Calculated properties

Within AM05+U, YIr$_{2}$Ga$_{2}$ (I4/mmm) is found to have a N(E) within ~0.2 eV of E$_{F}$ of 0.473 states/eV per atom.

LiBC4As4 (P-43m) was studied in DFT (r2SCAN), where its volume per atom equals 30.5 A^3/atom.

Al$_{2}$BSb$_{3}$ (I$\bar{4}$m2) was studied in DFT (r2SCAN), where its B$_{0}$ equals 65 GPa.

Sr3TiAl2O9 (P-3m1) (+1% biaxial strain in the (0001) plane, other dimensions held) was studied in DFT (r2SCAN), where its lowest q = 0 optical phonon frequency ν$_{opt}$ (minus sign if imaginary) equals 127.4 1/cm.